DFT results

Q: What does CCSD(T)//ωB97X-D3(BJ) give for the gas-phase dissociative ionization e⁻ + SnHBr → SnH + Br⁺ + 2 e⁻ (remark: not checked against measurements)?
A: The thermochemical threshold at 0 K is 14.94 eV.